Calculated properties

HSE06 predicts that Si_Ga + H near the interface of amorphous HfO2 on amorphous InGaZnO4 (2.8 Å into the amorphous InGaZnO4 from interface 1) (remark: one site in one model; includes a wider rearrangement of the stack; not checked against measurements) has a hydrogen binding energy with respect to interstitial H 5.8 Å into amorphous InGaZnO4 (positive = bound), Fermi level at the valence-band maximum of amorphous InGaZnO4 of -0.13 eV, a binding energy (positive if bound) relative to interstitial H 5.8 Å into the amorphous InGaZnO4, Fermi level at mid-gap of amorphous InGaZnO4 of -0.13 eV and a binding energy versus interstitial H 5.8 Å into amorphous InGaZnO4, positive if bound, n-type limit with E_F at the a-InGaZnO4 CBM of -0.13 eV.